| crystal | space group | system | functional | remark | principal ²⁹Si hyperfine value (smallest in size) [MHz] | principal ²⁹Si hyperfine value (middle in size) [MHz] | principal ²⁹Si hyperfine value (largest in size) [MHz] |
|---|---|---|---|---|---|---|---|
| diamond cubic silicon | Fd-3m | substitutional technetium atom (Tc_Si), charge +1, spin 1, about Td symmetry, nucleus: Si with 3 Si at 2.36 Å and 1 Tc at 2.42 Å, 2.42 Å from the atom with the most spin, mean of 4 alike | HSE | not fully relaxed; the isotropic part lacks core polarization | 27.0 | 27.0 | 34.2 |
| 4H-silicon carbide | - | boron–carbon complex (B_C–C_i), 4H polytype, charge 0, spin 1/2, on the quasi-cubic site of C, about Cs symmetry, nucleus: Si with 3 C at 1.86 to 1.87 Å and 1 B at 1.87 Å, 2.88 Å from the atom with the most spin | HSE | this charge is never the stable one; the isotropic part lacks core polarization | -116 | -116 | -156 |
| β-silicon nitride | - | iron at an interstitial site (Fe_i), charge +1, spin 3/2, about S6 symmetry, nucleus: Si with 4 N at 1.72 to 1.76 Å, 3.47 Å from the atom with the most spin, mean of 6 alike | HSE | the isotropic part lacks core polarization | 0.20 | 1.21 | 1.31 |
| Si2N2O | Cmc21 | O on N's site, charge -2, spin 1/2, about C1 symmetry, nucleus: Si with 1 O at 1.64 Å and 3 N at 1.71 to 1.73 Å, 3.17 Å from the atom with the most spin | HSE | this charge is never the stable one; the isotropic part lacks core polarization | -44.7 | -44.8 | -52.4 |
| zinc-blende Si0.5Ge0.5 | F-43m | boron–vacancy complex (B_Ge–Vac_Si), an ordered alloy, charge -1, spin 1, about C3v symmetry, nucleus: Si with 4 Ge at 2.40 to 2.41 Å, 6.17 Å from the atom with the most spin, mean of 3 alike | HSE | the ground state is unsure; the isotropic part lacks core polarization | -4.04 | -4.25 | -6.23 |
| low quartz (silica) | - | nitrogen-for-oxygen substitution (N_O), charge 0, spin 1/2, about C1 symmetry, nucleus: Si with 3 O at 1.61 to 1.62 Å and 1 N at 1.70 Å, 1.7 Å from the atom with the most spin, mean of 2 alike | HSE | the isotropic part lacks core polarization | 36.8 | 38.4 | 39.9 |